DFT results

- Hf-substituted perovskite BaTiO3 (4 Hf on Ti sites per 8 formula units), unstressed Cc phase, one quasi-random configuration, a ≤ b ≤ c in the pseudocubic frame: r2SCAN+rVV10 (remark: not checked against measurements; includes local shifts around the defects) mean Ti polar displacement along the a axis 0.071 Å, average polar displacement of Ti along b 0.083 Å, mean polar off-centring of titanium along the c axis 0.083 Å
- amorphous InGaZnO_x (In/Ga/Zn molar ratio 3/1/2), O atom (bonded to 2 In and 1 Ga; 3.60 Å from the defect) at interstitial H (charge +1; as a hydroxyl; nearest metals Ga at 2.4 Å, In at 2.6 Å, In at 2.6 Å, Zn at 2.7 Å and In at 2.8 Å): LAK on r2SCAN geometries (remark: such values missed their lab check; a learned potential made the glass) ¹⁷O QCC (C_Q) 5.26 MHz
- an isolated pair of neutral Ti and In atoms, lowest electronic state found, spin-unrestricted: scalar-relativistic r2SCAN N↑ − N↓ at 0.7 Å separation 3, N↑ − N↓ at 0.8 Å separation 3, N↑ − N↓ at 0.9 Å separation 3, N↑ − N↓ at 1 Å separation 3, N↑ − N↓ at 1.1 Å separation 5, N↑ − N↓ at 1.2 Å separation 5
- reaction Mo(CH2CHCH2)Cp(CO)2* → Mo(CH2CHCH)Cp(CO)2* + H* on Mo(110) precovered with 2.9 CH2CHCH2 per nm², A = 1.75 nm²: harmonic transition-state theory on rev-vdW-DF2 (remark: this method missed its lab check on clean surfaces' barriers; the layer rearranges into a higher form than its reference, and a lower one may exist; an adsorbed state may be short-lived; the search may have missed a lower arrangement of the layer; only an estimate, as no saddle converged; may be too fast, as any rise to the separated fragments isn't counted) lg(k_fwd/s⁻¹) at 200 °C 11.5, lg(k_fwd/s⁻¹) at 300 °C 11.8, lg(k_fwd/s⁻¹) at 400 °C 11.9
- the transition state of the gas-phase ligand exchange BCl3 + Si2H6 → BHCl2 + SiH3SiH2Cl, singlet path: ωB97X-D3(BJ) forming Si–Cl bond length 2.39 Å, Si–Cl Mayer bond order (forming bond) 0.55
- terminal O atom attached to only one Al near the a-Al2O3/monolayer MoS2 heterointerface, 0.3 Å deep in a-Al2O3, measured from interface 2: HSE06+D3(BJ) (remark: one site in one model; a metastable level; a nearby site is lower; a lower state of another sort isn't counted; includes a wider rearrangement of the stack; the carrier is trapped on other atoms nearby; not converged with the cell's size; this method missed its lab check; includes rebonding) vertical level above valence band of monolayer MoS2 (charge 0 to -1) 2.20 eV, relaxation energy after the vertical transition from charge 0 to -1 0.86 eV, ΔQ (0/-1) 12.0 amu^½ Å
- gas-phase reaction SbH2(nPr) → SbH + C3H8: PBE0-D3(BJ) (remark: not checked against measurements; the products need a change of spin) ΔH‡_298K for a single step 173.4 kJ/mol, STS − S_reactants at 298 K and 1 bar, single step 6 J/(mol K)
- clean Ru(0001) surface, reaction [C4H10O3P]* + MoCl5 → Cl* + [C4H10O3P]MoCl4* at a full inhibitor layer of butylphosphonic acid (bound by BuPO3H2 → PC4H10O3* + ½ H2; 5.7 per nm²), less one molecule per cell,, 1.57 nm² supercell, gas pressure 10 Pa: transition-state theory on rev-vdW-DF2//r2SCAN+rVV10 (remark: not checked against measurements; each molecule is taken to wait as the bound ion; from a constrained structure, not a true saddle; includes a rearrangement of the surface; the adsorbed precursor is ionized, so this holds only at about one per cell; the reference layer relaxed to a lower form; the top may be a constrained point on the way into the layer; with estimated vibrations) Arrhenius activation energy of the surface reaction starting from the adsorbed state at 400 °C 1.26 eV, base-10 logarithm of the unimolecular rate constant from the adsorbed state in s⁻¹ at 400 °C 2.7
- densified amorphous SiO2, one HF molecule: transition-state theory on r2SCAN on r2SCAN+rVV10 geometries (remark: not checked against measurements; the glass is a bond-switching model; uncertain by an order of magnitude or more; a real film may be far more permeable; in some cells a lower path may be missing) 5-cell median of log₁₀ permeability at 200 °C in the dilute limit, with permeability in mol·m/(m²·s·Pa) -23.7, 5-cell median of log₁₀ permeability at 400 °C in the dilute limit, with permeability in mol·m/(m²·s·Pa) -21.2, 5-cell median of log₁₀ permeability at 900 °C in the dilute limit, with permeability in mol·m/(m²·s·Pa) -18.6
- bare h-La2O3(0001), O atom (in CH3O; bonded to C, and to 3 La of the surface; accepting an H bond from O) of reacted MeOH (split into CH3O (on La) and H (on La and O)), adsorption density 0.83 nm⁻²: r2SCAN+rVV10 (remark: other products may be lower) internuclear distance of the oxygen-carbon bond 1.39 Å, shortest O–La_surf bond distance 2.54 Å, maximum O–La bond distance to the substrate 2.93 Å, H···acceptor distance of the hydrogen bond accepted from O 1.76 Å, vertical distance above the highest heavy atom of the adsorbate-free surface 1.1 Å
- an isolated pair of neutral Mn and Zn atoms, lowest electronic state found, head-on collision, by centre-of-mass energy: scalar-relativistic CCSD(T) (remark: not checked against measurements; less sure, as one determinant describes the pair poorly) internuclear separation at closest approach for E = 3 eV 1.944 Å, internuclear separation at closest approach for E = 30 eV 1.268 Å
- the gas-phase dissociation mmp⁺ (rearranged) → CH3OCH2C(CH3)2 + O⁺, parent molecule: 1-methoxy-2-methyl-2-propoxyl radical: ωB97M-V//ωB97X-D3(BJ) (remark: not checked against measurements; unsure, as CCSD(T) disagrees) dissociation energy (T = 0 K) 12.35 eV
- bare bixbyite In2O3(111), O atom (in C5H7O2; bonded to C, and to In of the surface; one of 2 alike) of reacted acetylacetone (enol) (split into C5H7O2 (on In) and H (on O)), coverage 0.56 per nm²: r2SCAN+rVV10 (remark: other products may be lower) internuclear distance of the oxygen-carbon bond 1.27 Å, bond length between adsorbate O and surface In 2.20 Å, vertical distance above the highest heavy atom of the adsorbate-free surface 0.9 Å
- amorphous In-Ga oxide (In:Ga = 1:1), O atom (bonded to 1 In and 2 Ga; 3.08 Å from the defect) at an O vacancy (charge +2; the missing O was bonded to 3 In and 1 Ga; nearest metals In at 2.2 Å, Ga at 2.3 Å, In at 2.5 Å, In at 2.6 Å and Ga at 3.8 Å): r2SCAN meta-GGA (remark: such values missed their lab check; a learned potential made the glass; the sign means little, as η is near 1) ¹⁷O QCC (C_Q) 4.17 MHz, EFG asymmetry parameter η 0.96
- SiCl2BrI⁻(g) → SiCl2I(g) + Br⁻(g): ωB97M-V//ωB97X-D3(BJ) (remark: not checked against measurements) dissociation energy (T = 0 K) 1.88 eV
- polar orthorhombic (Pca21) Hf0.5Zr0.5O2, (001) film at 0% biaxial strain, one quasi-random Hf16Zr16O64 cell, single domain, axis 1 the long one and 3 along the polarization as counted from fluorite: DFT-LDA (remark: not checked against measurements) elastic stiffness C11 419 GPa, elastic stiffness C22 407 GPa, elastic stiffness C33 388 GPa, elastic stiffness C23 137 GPa, elastic stiffness C13 133 GPa, elastic stiffness C12 171 GPa
- ScAl7N8 (Cm, monoclinic), point defect Co_Sc, ordered alloy: DD-RSH-CAM closest cobalt–nitrogen distance, charge state +3 1.96 Å, distance of the Co atom from the lattice site, charge +3 0.01 Å, closest cobalt–nitrogen distance, charge state +1 1.88 Å, distance of the Co atom from the lattice site, charge +1 0.03 Å, closest cobalt–nitrogen distance, charge state 0 1.92 Å, distance of the Co atom from the lattice site, charge 0 0.03 Å
- amorphous InGaZnO4 with 6.9 OH per nm², Cl atom (bonded to Al, and to Zn of the surface; accepting an H bond from O) of intact adsorbed AlMe2Cl, coverage 0.86 per nm²: r2SCAN on r2SCAN+rVV10 geometries (remark: one small patch, and a learned potential made the glass; the surface is metastable, as it has a lower form; a bond of the surface opens) Bader effective charge of chlorine in the ground state -0.76 e, atoms-in-molecules (AIM) charge on Cl with the core vacancy present and its charge counted -0.02 e, Bader electron gain ΔN of the adsorbate in response to core ionization (overestimates the transferred charge) 0.18
- diamond cubic Si (Fd-3m), Au on Si's site next to interstitial H, charge 0, spin 1, about Cs symmetry, nucleus: Si with 1 H at 1.69 Å, 3 Si at 2.33 to 2.35 Å and 1 Au at 2.55 Å, 2.55 Å from the atom with the most spin: HSE06 hybrid DFT (remark: the ground state is unsure) Voronoi spin population of the atom 0.097 electrons, s contribution to the site's PAW-sphere spin magnetisation 0.001 electrons, p contribution to the site's PAW-sphere spin magnetisation 0.039 electrons, d-projected spin magnetization within the atom's PAW sphere 0.004 electrons
- N_O defect in amorphous Ga2O3, in place of an O atom that had three Ga nearest neighbors at 1.86, 1.86 and 1.91 Å: HSE06 hybrid DFT (remark: a learned potential made the glass; not checked against measurements, and a related check on crystals missed; a single hole may be bound too weakly; one site in one model) (0/−) level's depth below the conduction band minimum 1.83 eV, (0/−) level relative to the valence band maximum 1.85 eV
- aqueous cleavage of the Si-O bond of Si(OH)3-OAl(OH)3⁻ (a cluster model of a silicate of Al) by acid hydrolysis with H3O⁺, with 3 extra explicit water molecules and 1 M etchant, via an associative route: LC-ωPBE-D3(BJ)/SMD//B3LYP-D4 (remark: this method missed its lab check; includes the metal's uptake of water; the metal may hold too few waters; forms with a further bridge, which can be much lower, were left out) G_rel of the reactant complex (RC) at 25 °C, with the infinitely separated reactants set to zero -19.3 kJ/mol, relative Gibbs energy of intermediate 1 (adduct, 25 °C, separated reactants = 0) 51.0 kJ/mol, ΔG(TS2, 2 H transfers) vs. separated reactants at 25 °C 62.6 kJ/mol, Gibbs free energy of the second intermediate (adduct) relative to the separated reactants at 25 °C 52.1 kJ/mol, Gibbs free energy of the product complex relative to the separated reactants at 25 °C 8.7 kJ/mol
- gaseous Ir(Me-amd)(C2H4), name: (N,N'-dimethylacetamidinato)(ethylene)iridium: ωB97X-D3(BJ) ∠N–Ir–N 64 °
- 4H-SiC (P63mc), vacancy of Si next to interstitial O, 4H polytype, charge -1, spin 1/2, on the hexagonal site of Si, about Cs symmetry, nucleus: Si with 4 C at 1.87 to 1.90 Å, 4.56 Å from the atom with the most spin, mean of 2 alike: PBEsol on HSE06 geometries (remark: the isotropic part lacks core polarization) isotropic hyperfine constant a(²⁹Si) -10.5 MHz, ²⁹Si dipolar hyperfine coupling T (A∥ = a_iso + 2T) -1.23 MHz
- one gold atom on an unsupported InSe monolayer with one selenium vacancy on the upper side: HSE06+rVV10 on r2SCAN+rVV10 geometries (remark: the same calculation in r2SCAN+rVV10 missed its lab check) adsorption energy at the most stable site, relative to the isolated atom (positive = bound) 2.97 eV, energy of the transition state for crossing the sheet, with the free atom as zero -0.83 eV, ΔE at the most stable site, relative to an adatom on the defect-free sheet -2.06 eV, energy of the penetration transition state referenced to the adatom on the pristine sheet 0.08 eV
- amorphous SiOCN containing 11 atomic percent hydrogen (modeled as Si40O40N18C10H14), one triplet O2 molecule: r2SCAN on r2SCAN+rVV10 geometries (remark: not checked against measurements; the glass is a bond-switching model; the search can miss sites where the gas takes an electron or reacts) energy of solution at the energetically preferred site (w.r.t. the free gas, negative means bound, median of 5 model cells) -0.11 eV
- wurtzite AlN (P63mc), Ge on Al's site next to a vacancy of N, charge 0, atom: Ge with 3 N at 1.97 Å, part of the defect: r2SCAN ΔSCF (remark: such values missed their lab check) Ge 2p core-level binding energy shift relative to substitutional Ge on the Al site in charge state +1 -2.05 eV, initial-state component of the Ge 2p XPS chemical shift, referenced to germanium substituting for aluminum in the +1 charge state -1.70 eV, Ge 2p XPS shift due to final-state effects (referenced to germanium substituting for aluminum in the +1 charge state) -0.35 eV
- Sr2Pt2Cd (Immm, orthorhombic), r2SCAN-optimized geometry with lattice parameters a < b < c: r2SCAN+SOC G/A (ballistic) across (111) 0.487 ×10¹⁵ S/m²
- CH3C(a) → CH3(a) + C(a) on a tetragonal MoSi2(112) slab terminated by Si: r2SCAN+rVV10//rev-vdW-DF2 (remark: the same calculation in rev-vdW-DF2 missed its lab check) ETS − EIS, with the adsorbed reactant as initial state 2.56 eV
- β-ZrF4(100) slab with one ZrF4 unit added, ligand transfer F* + Al(CH3)3 → CH3* + AlF(CH3)2, which hands CH3 to the added Zr atom (originally bonded to 6 F), cell area 1.54 nm²: r2SCAN+rVV10 (remark: this method missed its lab check on barriers; a lower path may exist; the product has a lower form) effective barrier including desorption, defined as the largest rise from any state to a later state 2.48 eV
- As substituting for S in free-standing monolayer 1T-HfS2: rev-vdW-DF2 (remark: such values missed their lab check) (0/−) level relative to the valence band maximum 0.44 eV, (0/−) level's depth below the conduction band minimum 0.78 eV, ε(0/-1) − E_vac -6.08 eV
- transition state of the gas-phase protolysis Si(CH3)3(N(CH3)2) + N2H4 → Si(CH3)3(NHNH2) + HN(CH3)2, via the spin-singlet route: ωB97X-D3(BJ) Si-N distance (breaking bond) 1.91 Å, Mayer bond order for the Si-N bond being cleaved 0.74, H-N distance (breaking bond) 1.39 Å, Mayer bond order for the H-N bond being cleaved 0.38, forming Si–N bond length 2.16 Å, Si–N Mayer bond order (forming bond) 0.57
- substitutional fluorine impurity (F_O) in amorphous In-Ga-Zn-O of composition In:Ga:Zn = 5:1:6, at an O site originally bonded to Zn at 1.97 Å, In at 2.05 Å, In at 2.12 Å, Zn at 2.33 Å, Fermi level at the conduction band minimum, against ½F2 and ½O2: DD-PBE0 (remark: a learned potential made the glass; not checked against measurements; one site in one model) energy of formation for charge state +1 -0.99 eV